Calculated properties

Formula  Symmetry  Theory  Result  experiment
EuAg3P2S8  C2/c, monoclinic  r²SCAN  site moments (Eu) 6.49 μB  -
Ta2O5  Pbam, orthorhombic  r²SCAN  bulk over shear modulus 1.02; longitudinal sound speed 2.93 km/s; transverse sound speed 1.91 km/s; mean sound speed 2.10 km/s; Debye temperature 241 K; minimum lattice thermal conductivity 0.56 W/(m K)  Ta2O5 (phase not stated): longitudinal speed of sound = 4.8 km/s (textured sputtered film, surface acoustic waves), transverse speed of sound = 2.6 km/s (textured polycrystalline sputtered film)